DFT results

CdBe4S2Se3 [R3m] by r²SCAN -> static k value 8.1
CaCd3O4 [Pm-3m] by r²SCAN -> formation energy -1.76 eV/atom